K3CrO8 (I-42m), neutral K vacancy (8-fold site), 24-atom cell, from the pure elements | OFR2 (remark: doubtful: it includes the strain energy of another functional's geometry) | formation energy: 3.58 eV
Pt4PdAu (P4/mmm, no. 123), neutral Pt-on-Pd antisite, vs. pure elements, 24 atoms/cell | BEEF-vdW | formation energy: -0.02 eV